| compound | symmetry | method | result |
|---|---|---|---|
| tetragonal InAs | P4_2/mnm | DFT-HSE06 | least vertical distance from the electrons' band to the next, near its edge, in HSE06, up to 5 eV 1.30 eV |
| grattarolaite (Fe3O3(PO4)) | - | Boltzmann equation in r²SCAN | share of the lattice thermal conductivity that is tunnelling between modes at 300 K by the Boltzmann equation in r2SCAN 9.00 %; mean width of the phonons, as a share of their frequency, at 300 K by the Boltzmann equation in r2SCAN 2.60 % |